DFT results

| Crystal | Case | Method | Valence band maximum below the vacuum level [eV] |
|---|---|---|---|
| β-thorium(IV) chloride | (110) surface plane, 9.0 Å thick film | PBEsol | 8.16 |